crystal	symmetry	case	functional	remark	result
NiLiAs	F4̄3m, No. 216	-	r2SCAN meta-GGA	-	mean atomic volume 14.0 Å³ per atom
Mn₄Al	I4/m, No. 87	-	r2SCAN meta-GGA	-	mean atomic volume 11.0 Å³ per atom
TiRuAs	P6̄2m, No. 189	-	PET-OMat-S (machine-learned potential)	-	bulk modulus K 187 GPa
SrAsF	Cmcm, No. 63	in the BaAsF lattice	r2SCAN meta-GGA	doubtful: the k-mesh, or the interpolation on it, may be too coarse	mean density of states in a window of roughly ±0.2 eV centred on EF 0.157 states/eV per atom
La₂YBiTe₂	Imm2, No. 44	uniaxial strain ε = -2.4% along [001]	HSE12	-	mean atomic volume 32.7 Å³ per atom
Ti2VAu	P42/mmc	-	DFT (PBEsol)	-	mean atomic volume 15.2 Å³ per atom
CuIn₄ScO₈	F4̄3m, No. 216	in the CuIn₄AlO₈ lattice	r2SCAN meta-GGA	doubtful: the average over energy may be far from the value at the Fermi level itself, and can even change the other way	mean density of states in a window of roughly ±0.4 eV centred on EF 0.500 states/eV per atom
SO₂	Aea2, No. 41	-	rev-vdW-DF2	-	hole effective mass (harmonic mean over directions) 1.960 m0; G_Hill 5.46 GPa; VRH-averaged elastic modulus E 13.89 GPa; ν_VRH 0.272